crystal & symmetry & system & method & result \\
\hline
Rb$_{5}$NiO$_{2}$ & Immm, No. 71 & - & r²SCAN & ρ$_{calc}$ 2.84 g/cc; energy above the convex hull of competing phases 118 meV/atom; atomisation energy per atom 2.48 eV per atom; DOS at E$_{F}$ 0.26 per eV per atom \\
TlCu2F5 & C2/c & - & r²SCAN & ρ$_{calc}$ 6.11 g/cc; energy above the convex hull of competing phases 19 meV/atom; atomisation energy per atom 3.65 eV per atom \\
Zr$_{2}$Al & P6/mmm, No. 191 & - & PBE & atomic volume 20.8 Å^3/atom \\
WNi$_{2}$Ir & Pmn2$_{1}$, No. 31 & - & r²SCAN & ρ$_{calc}$ 16.20 g/cc; atomisation energy per atom 6.31 eV per atom; DOS at E$_{F}$ 0.495 per eV per atom \\
lithium tetrafluoroborate (LiBF$_{4}$) & C222$_{1}$, No. 20 & - & r²SCAN & shear modulus μ 4.6 GPa; E-modulus 10 GPa \\
LiMnCl$_{3}$ & R3c, No. 161 & - & r2SCAN+U & enthalpy of formation -1.79 eV per atom \\
Y4Ir7Ge6 & Im-3m & - & r²SCAN & ρ$_{calc}$ 12.15 g/cc; energy above the convex hull of competing phases -71 meV/atom; atomisation energy per atom 6.21 eV per atom; DOS at E$_{F}$ 0.30 per eV per atom \\
YCrF$_{6}$ & R$\bar{3}$, No. 148 & - & r²SCAN & max. atomic moment 2.40 Bohr magnetons; magnetisation μ$_{0M}$ 0.00 T; magnetic energy difference ΔE = E$_{other}$ − E$_{FM}$ (lowest-energy other order) 0.0 meV per magnetic atom \\
ZnBe$_{2}$N$_{2}$ & I4/mmm, No. 139 & - & HSE06 & enthalpy of formation -0.71 eV per atom \\
K2CoPdF6 & P-1 & transition: Curie & r2SCAN+U fit to orders & mean-field estimate of the Curie point from J$_{ij}$ fitted to spin-configuration energies 522 K \\
zeta-phase Ta$_{4}$C$_{3}$ & - & - & PBE & atomic volume 12.4 Å^3/atom \\
Cu$_{2}$InAlTe$_{4}$ & I$\bar{4}$, No. 82 & - & r2SCAN+rVV10 & atomic volume 28.4 Å^3/atom \\